Sn2HfF8, neutral F vacancy (site 3 of 3) in a sheet, 33-atom cell
functional: r2SCAN+D3(BJ)
remark: doubtful
electron affinity: 3.13 eV

SrLa<sub>5</sub>In<sub>6</sub> (No. 71), (001) slab, 8.3 Å thick film
functional: r²SCAN
work function: 3.32 eV

Nb2RhAl3 (P63/mmc), neutral Al vacancy, 36-atom cell, from the pure elements
functional: r2SCAN-L
remark: doubtful: it includes the strain energy of another functional's geometry
defect formation energy: 2.93 eV

Na<sub>2</sub>AuSn<sub>3</sub> (No. 194), neutral point defect Au<sub>Na</sub> (6-fold site), 24-atom supercell, referenced to the pure elements
functional: GGA-PBEsol
defect formation energy: 1.21 eV

TiPdTe<sub>4</sub> (No. 164), point defect Sn<sub>Ti</sub>, 1 out of 4
functional: r2SCAN+rVV10
substitution energy: 1.91 eV

La<sub>6</sub>IrNi (No. 2)
functional: HSE
density of states within about 0.4 eV of the Fermi level: 0.973 states/eV per atom

ordered PbS<sub>0.75</sub>Te<sub>0.25</sub> (No. 6)
functional: PBE0
theoretical widest gap near the Fermi level: 1.445 eV
theoretical gap between filled and empty levels: 1.445 eV

Ga<sub>5</sub>AlPSb<sub>5</sub> (No. 1), neutral point defect Li<sub>i</sub>, 24-atom supercell, referenced to the pure elements
functional: HSE
remark: doubtful: it includes the strain energy of another functional's geometry
defect formation energy: 0.01 eV

NbWSnS<sub>6</sub>, point defect Se<sub>S</sub> (next to 2 Nb and 1 W) in a sheet, 1 out of 30
functional: HSE
work function: 5.94 eV

LiNbO3-type lithium metatantalate, point defect Rh<sub>Ta</sub>, 1 out of 8
functional: r²SCAN
lattice constant a: 5.122 Å
lattice constant c: 13.76 Å
mean distance from the doped site to its 6 nearest neighbours: 1.966 Å
change in volume per atom: -1.034 %

Ba<sub>3</sub>NF<sub>3</sub> (No. 11), (010) slab, 8.0 Å thick film
functional: DFT-LDA
electron affinity: 0.40 eV

ZnSiO<sub>3</sub> (zinc metasilicate) (No. 72), point defect Mo<sub>Si</sub>, 1 out of 8
functional: r²SCAN
net spin moment of the cell: 2 μB

CaAg<sub>6</sub>Ga<sub>4</sub> (No. 187), point defect Cd<sub>Ga</sub> (9-fold site), 1 out of 12
functional: r²SCAN
substitution energy: 0.25 eV

Cr3Si-type Mo<sub>3</sub>Al, point defect Nb<sub>Al</sub>, 1 out of 8
functional: HSE
density of states within about 0.4 eV of the Fermi level: 0.372 states/eV per atom

β-osmium tetraphosphide
functional: GGA-PBEsol
energy of formation: -0.46 eV/atom

HgCN<sub>2</sub> (mercuric cyanamide) (No. 14), point defect Ge<sub>N</sub> (3-fold site), 1 out of 16
functional: r2SCAN+rVV10
substitution energy: 1.02 eV